Calculated properties

Calculations on CCCC* → CCC* + C* on Ru(0001) with harmonic transition-state theory on rev-vdW-DF2 (remark: this method missed its lab check on barriers) yield a log10 k_fwd (s⁻¹) at 200 °C of 1.7, a log10 k_fwd (s⁻¹) at 300 °C of 3.6, a log10 k_fwd (s⁻¹) at 400 °C of 4.9 and a log10 of the reverse rate constant in s⁻¹ at 300 °C, per site at unit coverages of -2.0. With HSE06 on r2SCAN geometries, we obtain for a Zn atom (bonded to 3 O; to 4 O without the defect; 2.53 Å from the defect) at an O vacancy (charge +2; the missing O was bonded to 1 In and 3 Zn; nearest metals In at 2.2 Å, Zn at 2.3 Å, Zn at 2.4 Å, Zn at 2.5 Å and Ga at 3.6 Å) in InGaZnO4 (amorphous, low density, 5.24 g/cm³) (remark: such values missed their lab check; a learned potential made the glass; includes a lasting rearrangement of the glass) a QCC C_Q for Zn-67 of 51.0 MHz.